Task: estimate the r2SCAN+rVV10 result for monoclinic C13H15FN2O2 (space group C2/c).
Answer: me* 5.20 mₑ

Task: estimate the r2SCAN+rVV10 result for monoclinic RbMgHgBr5 (space group C2/c).
Answer: atomic volume 32.2 Å³ per atom

Task: estimate the r2SCAN+rVV10 shifted to the HSE06 gap result for triclinic C12H18O2S (space group P-1).
Answer: refractive index for 589 nm light polarised at an angle of 50° to the a-axis 1.65, refractive index for 589 nm light polarised at an angle of 38° to the b-axis 1.69 and refractive index at 589 nm at 43° to the c axis 1.79

Q: What does r2SCAN meta-GGA give for tetragonal CrSiSe2F (space group P4/mmm)?
A: The formation energy is -0.66 eV per atom.